Calculations on the reaction HCl* → Cl* + H* on Mo(110) precovered with 8.0 Cl per nm² (1.12 nm² cell) with rev-vdW-DF2 (remark: not checked against measurements; the layer rearranges into a higher form than its reference, and a lower one may exist) yield a reaction energy at infinite separation of the adsorbed species of -1.38 eV.
Calculations on a C atom occupying a Se lattice site in 3R-InSe (at the 3a Wyckoff position, CN = 3 (In), d_avg = 2.65 Å, growth conditions most favourable for incorporation, Δμ(C) = 0 eV, Δμ(Se) = -1.31 eV, zero = pure element) with r2SCAN+rVV10 with HSE06 band edges (remark: not checked against measurements) yield a defect formation energy at the valence band maximum (q = 0) of 3.90 eV, a defect formation energy at the valence band maximum (q = -1) of 4.21 eV, a defect formation energy at the valence band maximum (q = -2) of 5.80 eV and an E_form (EF at midgap) of 3.63 eV.
Calculations on anatase-phase TiO2 in which 1 Ga and 1 P replace Ti atoms in a cell of 16 formula units (most favorable arrangement found, P1 symmetry, no external stress, a ≤ b in the ideal anatase frame) with LDA (remark: the same calculation in r2SCAN+rVV10 missed its lab check; the cell is polar, so this may be a frozen ferroelectric's response) yield an a-axis soft-mode frequency of 253 cm-1, a frequency of the soft mode polarized along b of 245 cm-1, a soft-mode wavenumber along c of 326 cm-1, an a-axis soft-mode contribution normalized to the a-axis ionic dielectric constant of 0.16, a soft-mode fraction of the ionic dielectric tensor component ε_ion,bb of 0.30 and a relative contribution of the soft mode to the lattice dielectric constant along c of 0.11.
Calculations on the reaction OH* + APTES → C9H22NO3Si* + H2O (APTES = (3-aminopropyl)triethoxysilane) on amorphous Al2O3 with 7.2×10¹⁴ OH/cm² (10 Pa gas pressure, 1.11 nm² cell) with transition-state theory on r2SCAN+rVV10 (remark: this method missed its lab check on sticking probabilities; a lower path may exist; crowded by its periodic images; one patch of a glass that a learned potential made; the slab has a lower form; with estimated vibrations) yield a lg(r_net / s⁻¹) per site, competing pathways excluded, T = 150 °C of -6.6, a lg(r_net / s⁻¹) per site, competing pathways excluded, T = 250 °C of -3.0, a lg(r_net / s⁻¹) per site, competing pathways excluded, T = 350 °C of -0.7 and a lg(r_net / s⁻¹) per site, competing pathways excluded, T = 450 °C of -0.8.